According to PET-OMAD-S (machine-learned potential), IrCu$_{3}$Al$_{6}$ (P3m1, trigonal) has a lowest Γ-point phonon frequency excluding acoustic modes (imaginary reported as negative) of 78.70 cm⁻¹.
According to PET-OMat-S (machine-learned potential), Ca$_{6}$Zn$_{5}$Sn (Immm, orthorhombic) has a lowest Γ-point phonon frequency excluding acoustic modes (imaginary reported as negative) of 44.66 cm⁻¹.